Calculated properties

With r2SCAN meta-GGA, we obtain for interstitial Br in Al19Co6 (space group C2/m, #12) a change in total magnetization of the cell upon insertion of one Br atom of 0.00 μB.